Calculated properties

r²SCAN predicts that NiGe (0001) in P6_3/mmc, No. 194 (top layer half a plane of Ni, then Ge) has an outer atoms move out from slab middle (Ni) of -0.04 Å.

r²SCAN predicts that MgAlSi (100) in Pnma, No. 62 (top layer Mg, then Al) has an outer atoms move out from slab middle (Mg) of -0.20 Å.

r2SCAN+rVV10 predicts that olivine-type Mg2SnSe4 (100) (top layer Mg, then 2 Se) has an outer atoms move out from slab middle (Mg) of -1.57 Å.

r²SCAN predicts that ScPdGa2 (010) in Cmcm, No. 63 (top layer Pd, then 2 Ga) has an outer atoms move out from slab middle (Pd) of -0.25 Å.